Computed values

CH4/α-Al2O3(1-102), hydroxylated (terminal OH: 4.1 nm⁻², bridging OH: 4.1 nm⁻²), associative (non-dissociative) adsorption at 0.82 nm⁻²; r2SCAN+rVV10; shortest nonbonded distance from adsorbate H to surface Al: 2.95 Å; largest change in C-H bond length on adsorption: 0.006 Å